Calculated properties

PBEsol run on Sr2CoWO6 (Fm-3m), (001) in-plane biaxial strain of +1.6% finished: D_calc = 6.903 g cm⁻³, avg. NN distance rNN = 2.101 Å, shortest Sr nearest-neighbour distance = 2.783 Å, maximum first-shell Sr–neighbour separation r_max = 2.824 Å, (001) out-of-plane strain = -1.400 %
HSE06 run on Mg2Be3SSe4 (R3m) finished: D_calc = 3.547 g cm⁻³, avg. NN distance rNN = 2.271 Å, cell length a = 3.791 Å, lattice constant c = 47.80 Å, mean Be-site bond distance (CN = 4) = 2.262 Å
PBEsol run on TiSnO4 (P212121) finished: D_calc = 5.437 g cm⁻³, avg. NN distance rNN = 1.947 Å, cell length a = 5.327 Å, lattice parameter b = 5.584 Å, lattice constant c = 9.470 Å, mean Sn-site bond distance (CN = 6) = 2.056 Å
HSE06 run on CsYCdCl6 (P312) finished: D_calc = 2.822 g cm⁻³, avg. NN distance rNN = 2.744 Å, cell length a = 6.944 Å, lattice constant c = 7.708 Å, mean Y-site bond distance (CN = 6) = 2.646 Å
HSE06 run on KIrO2 (P-3m1) finished: D_calc = 8.242 g cm⁻³, avg. NN distance rNN = 2.249 Å, cell length a = 3.207 Å, lattice constant c = 5.957 Å, mean O-site bond distance (CN = 3) = 2.086 Å
r2SCAN run on TaW2 (P63/mmc) finished: D_calc = 17.53 g cm⁻³, avg. NN distance rNN = 2.744 Å, cell length a = 5.282 Å, lattice constant c = 8.603 Å, mean W-site bond distance (CN = 6) = 2.649 Å
r2SCAN run on ZrNb5Ir2 (P-4m2) finished: D_calc = 11.19 g cm⁻³, avg. NN distance rNN = 2.659 Å, cell length a = 5.182 Å, lattice constant c = 5.197 Å, mean Zr-site bond distance (CN = 14) = 3.018 Å
r2SCAN run on Sc2Pt8Bi (P4/mmm) finished: D_calc = 16.27 g cm⁻³, avg. NN distance rNN = 2.805 Å, cell length a = 3.993 Å, lattice constant c = 11.90 Å, mean Bi-site bond distance (CN = 8) = 2.821 Å
PBEsol run on Ga2AlTe4 (Aem2) finished: D_calc = 5.212 g cm⁻³, avg. NN distance rNN = 2.647 Å, cell length a = 9.398 Å, lattice parameter b = 8.353 Å, lattice constant c = 10.99 Å
r2SCAN+D3(BJ) run on TiSnPtTe6 (R3) finished: D_calc = 7.291 g cm⁻³, avg. NN distance rNN = 2.741 Å, cell length a = 7.083 Å, lattice constant c = 17.73 Å, mean Te-site bond distance (CN = 3) = 2.820 Å
rev-vdW-DF2 run on VSe2 (R3m) finished: D_calc = 5.897 g cm⁻³, avg. NN distance rNN = 2.484 Å, cell length a = 3.322 Å, lattice constant c = 36.92 Å, mean V-site bond distance (CN = 6) = 2.485 Å
r2SCAN run on Pt5Cu (P4/mmm) finished: D_calc = 19.53 g cm⁻³, avg. NN distance rNN = 2.706 Å, cell length a = 2.770 Å, lattice constant c = 11.51 Å, mean Pt-site bond distance (CN = 12) = 2.765 Å